First-principles data

## monoclinic HfO2, interstitial Co, total magnetic moment 0 μB for q = -1 and 1 μB for q = -2
DD-r2SCAN results
remark: one charge is never the lowest (negative U)
generalized coordinate change ΔQ, charge states -1/-2: 6.80 amu^½ Å
max. atomic displacement, -1/-2: 0.84 Å